When the gas-phase dissociative electron attachment e⁻ + C2F5COF → CF3CFCFO + F⁻ (parent molecule: pentafluoropropionyl fluoride) is calculated with r2SCAN-D4//ωB97X-D3(BJ) (remark: not checked against measurements), the minimum energy thermochemically required for the reaction at 0 K is 1.10 eV. We ran r2SCAN on the (Si_Hf + V_Hf) complex in monoclinic HfO2 (space group P2_1/c) (charge -4, C1 symmetry, local vibrational mode: the 2nd highest of 3, mainly a stretch of O-Si) (remark: its lab check passed, but had no case like this) and found that its harmonic wavenumber is 1033 cm⁻¹ and its harmonic frequency with the defect's ²⁸Si replaced by ³⁰Si is 1028 cm⁻¹. When a surface W atom (bonded to 10 W, and to 2 C and Mo of the adsorbate; level with the adsorbate-free surface's top heavy atom) beside the adsorbed product of the step Mo(CO)6 → Mo(CO)5* + CO* on pristine W(110) (adsorbed at an areal density of 0.88/nm²) is calculated with r2SCAN on r2SCAN+rVV10 geometries (remark: the product may have lower forms), the Bader effective charge of tungsten in the ground state is 0.43 e and the W Bader charge (core-hole state, incl. hole charge) is -0.15 e. When a Se atom (bonded to 3 W at 2.49 to 2.54 Å; 3.1 Å from the defect's centre; 1.7 Å into the monolayer WSe2 from the interface) at a Se vacancy (charge 0; 1.6 Å into the monolayer WSe2 from the interface) in a stack of amorphous HfO2 on monolayer WSe2 is calculated with HSE06 ΔSCF on HSE06+D3(BJ) geometries (remark: atoms' shifts narrowly missed their lab check; one small model of the interface), the Se 3d BE shift vs. the same atom without the defect is -0.02 eV. We ran LAK with a full core hole on r2SCAN geometries on an O atom (neighbours In at 2.12 Å (which has 5 O), In at 2.16 Å (6 O), In at 2.21 Å (6 O), In at 2.25 Å (7 O)) in amorphous mixed oxide of indium, gallium and zinc in the atomic proportions 2:1:2 (defect-free, melt-quenched sample 1, broadened by 1 eV, energy scale aligned to the experimental peak of ZnO) (remark: such values missed their lab check; a learned potential made the glass) and found that its O K-edge absorption onset at a cross section of 0.25 Mb is 531.75 eV, its center of gravity of the O K-edge absorption from 528 to 548 eV is 538.56 eV, its location of the 1st of 3 maxima in the O K-edge absorption cross-section is 533.6 eV, its energy of the 2nd of 3 maxima in the oxygen K-edge X-ray absorption spectrum is 539.3 eV and its O K-edge XANES peak position (peak 3 of 3) is 547.1 eV. When Ta(NH3)F3* → Ta(NH2)(HF)F2* on the N-terminated ε-TaN(10-11) surface is calculated with harmonic transition-state theory on optB88-vdW//rev-vdW-DF2 (remark: the same calculation in rev-vdW-DF2 missed its lab check on barriers; the saddle has no imaginary mode on a rigid slab; a lower path, on which other bonds change too, may exist), the decadic logarithm of the forward rate coefficient in s⁻¹ at 200 °C is -7.3, the decadic logarithm of the forward rate coefficient in s⁻¹ at 300 °C is -3.7, the decadic logarithm of the forward rate coefficient in s⁻¹ at 400 °C is -1.2 and the log₁₀ of the backward rate constant kb (s⁻¹) at 300 °C is 6.1. We ran r2SCAN on polar orthorhombic (Pca21) HfO2 with Sc on 3.12% of the cation sites and Ta on 3.12% of the cation sites (stress-free, one quasi-random Hf30ScTaO64 cell, uniform polarization reversal with oxygen crossing the cation planes, through Pbcm) (remark: not checked against measurements) and found that its transition-state energy for polarization switching, relative to the initial polar state is 179.9 meV per formula unit, its energy offset of the reversed-polarization state from the starting state, without dopant migration is -0.1 meV per formula unit and its spontaneous polarization Ps (half the switched charge along c) is 69.5 μC cm⁻². When the gas-phase reaction AlH2(vinyl) → AlH + C2H4 is calculated with r2SCAN-D4//ωB97M-V (remark: not checked against measurements), the HTS − H_reactants at 298 K, single step is 252.7 kJ mol⁻¹. When a Cl atom (in Cl5Si2; bonded to Si; one of 5 alike) of reacted Si2Cl6 (split into Cl5Si2 (on Co) and Cl (on Co and Si)) on clean CoSi2(111) surface with Si–Co–Si trilayer termination (adsorbed at an areal density of 0.91/nm²) is calculated with r2SCAN+rVV10 (remark: other products may be lower), the length of the Cl–Si bond is 2.04 Å and the height above the topmost non-hydrogen atom of the adsorbate-free surface is 5.3 Å. When an O atom (bonded to 2 In and 2 Zn; 2.71 Å from the defect) at an O vacancy holding one H (charge +1; as H on metal; the missing O was bonded to 3 In and 1 Zn; nearest metals In at 1.8 Å, In at 2.5 Å, In at 2.8 Å, In at 2.9 Å and Zn at 3.0 Å) in amorphous InGaZnO4 of low density (5.53 g/cm³) is calculated with r2SCAN (remark: not checked against measurements; a learned potential made the glass; without the cell's charged background, about 0.2 eV higher per unit of positive charge; with the core hole its sign may differ), the initial-state O 1s core-level binding energy shift relative to the O average in the defect-free film is 0.28 eV and the initial-state ΔBE(O 1s) vs. the same atom without the defect is -0.09 eV. When ethanethiol (EtSH) on the bare (110) facet of NiAl (molecularly adsorbed at 1.08 per nm²) is calculated with rev-vdW-DF2 (remark: the same calculation in r2SCAN+rVV10 missed its lab check), the Ead (negative values indicate attraction to the surface) is -0.71 eV. We ran transition-state theory on r2SCAN-D4//PBE0-D3(BJ) on the gas-phase reaction IrCl(PF3)2 + NH3 → Ir(NH2)(PF3)2 + HCl (remark: not checked against measurements; the saddle lies below the separated products; the barrier from the reactants' complex may be much higher) and found that its log10 k_eff (s⁻¹) per molecule at 100 Pa co-reactant pressure and 200 °C is -2.8, its log10 k_eff (s⁻¹) per molecule at 100 Pa co-reactant pressure and 300 °C is -1.9 and its log10 k_eff (s⁻¹) per molecule at 100 Pa co-reactant pressure and 400 °C is -1.2. When an m-ZrO2 (011) slab in vacuum (P21/c, 8 cation layers) (per face and per 38 Å² cell: 3 O exchanged, each for 2 F) is calculated with one-shot HSE06 on r2SCAN+rVV10 orbitals and geometries (remark: not checked against measurements; the k-mesh can miss a band edge), the ionisation energy (mean of both faces) is 10.50 eV, the electron affinity χ (two-surface average) is 4.70 eV and the calculated band gap (counting any surface states) is 5.80 eV. When polar orthorhombic (Pca21) HfO2 with N on 1.56% of the anion sites and F on 1.56% of the anion sites (Hf32O62NF supercell, cell shape and volume relaxed to zero stress) is calculated with HSE06 (remark: not checked against measurements), the calculated band gap (counting any defect levels) is 5.70 eV. When the gas-phase ion-pair process e⁻ + SiF2(OH) → SiF2⁺ + OH⁻ + e⁻ is calculated with r2SCAN-D4//ωB97X-D3(BJ) (remark: not checked against measurements), the minimum energy thermochemically required for the reaction at 0 K is 12.47 eV. We ran r2SCAN+rVV10 on a B_i center in rhombohedral Sb2Te3 (space group R-3m) and found that its distance between B and its nearest neighbor Te in the +3 charge state is 2.28 Å, its distance between B and its nearest neighbor Te in the +1 charge state is 2.29 Å and its distance between B and its nearest neighbor Te in the -1 charge state is 2.14 Å. We ran RPBE//rev-vdW-DF2 on CCCC* dissociation into CCC* and C* on Mo(110) (remark: not checked against measurements) and found that its reaction energy relative to isolated adsorbed species, without coadsorbate interactions is 0.06 eV. We ran rev-vdW-DF2//r2SCAN+rVV10 on the reaction Ni* + en(g) → Ni(en)* (en = ethylenediamine) at a top Ni atom (originally bonded to 5 Cl) on (10-14) surface of NiCl2 (surface unit cell of 1.44 nm²) (remark: not checked against measurements) and found that its reaction energy of the ligand uptake step is -1.99 eV. We ran r2SCAN on BaTiO3 (space group P4mm) (tetragonal perovskite structure, in shear on (010) along [001], other stresses relaxed) (remark: in r2SCAN the structure is unstable, or nearly so, even before it's strained) and found that its d(Ti–O) of the most stretched bond at shear strain γ = 0% is 1.993 Å, its d(Ti–O) of the most stretched bond at shear strain γ = 1.4% is 2.221 Å, its d(Ti–O) of the most stretched bond at shear strain γ = 1.92% is 2.227 Å, its d(Ti–O) of the most stretched bond at shear strain γ = 2.4% is 2.233 Å, its d(Ti–O) of the most stretched bond at shear strain γ = 3.5% is 2.249 Å and its d(Ti–O) of the most stretched bond at shear strain γ = 7% is 2.331 Å. We ran PBEsol ΔSCF on r2SCAN+rVV10 geometries on an N atom (in NH2; bonded to 2 H, and to O of the surface; accepting an H bond from O) of reacted NH (turned into NH2 (with H from the slab, on O)) on hydroxyl-covered (0001) face of alpha-Al2O3 bearing 15.3 bridged OH groups per square nanometre (adsorbed at an areal density of 0.73/nm²) (remark: not checked against measurements; other products may be lower) and found that its XPS chemical shift of N 1s vs. N bonded to 3 H in NH3(g) is -1.03 eV. We ran r2SCAN+rVV10 on HCl/anatase-TiO2(101) (coverage 2.6 nm⁻², clean starting surface) (surface unit cell of 1.16 nm²) and found that its change in vacuum level on surface modification, aligned to the potential in the slab interior is 0.59 eV. We ran ωB97M-V/SMD//B3LYP-D4 on the aqueous cleavage of the Si-O bond of SiF2-O in the ring SiF2O(SiH2O)4 (a cluster model of SiO2) by F⁻ (associative attack at 1 molar etchant, with 3 more water molecules included explicitly) (remark: this method missed its lab check) and found that its reactant complex (RC) electronic energy relative to infinitely separated reactants is -45.8 kJ mol⁻¹, its electronic energy change from the separated reactants to the first transition state (forming the Si-F bond) is -49.2 kJ mol⁻¹, its electronic energy ΔE of the first intermediate (an adduct) with the separated reactants as zero is -96.8 kJ mol⁻¹, its electronic energy of TS2 (Si–O bond formation) relative to separated reactants is -77.1 kJ mol⁻¹, its relative electronic energy of the second intermediate (adduct, separated reactants set to zero) is -96.5 kJ mol⁻¹ and its electronic energy of TS3 (3 H transfers) relative to the separated reactants is -50.7 kJ mol⁻¹. When the gas-phase dissociation GeH3(OMe) → GeH3 + OCH3 is calculated with r2SCAN-D4//ωB97X-D3(BJ) (remark: not checked against measurements), the bond dissociation energy D_0 is 3.43 eV. We ran harmonic transition-state theory on optB88-vdW//rev-vdW-DF2 on the transfer of hfac from adsorbed Rh(hfac)(CO) to the Rh(111) surface to leave adsorbed Rh(CO) (hfac: hexafluoroacetylacetonate) (remark: the same calculation in rev-vdW-DF2 missed its lab check on barriers) and found that its decadic logarithm of the forward rate coefficient in s⁻¹ at 200 °C is 5.1, its decadic logarithm of the forward rate coefficient in s⁻¹ at 300 °C is 6.4, its decadic logarithm of the forward rate coefficient in s⁻¹ at 400 °C is 7.4 and its lg(k_rev/s⁻¹) at 300 °C, site-normalised, unit coverages is 8.7.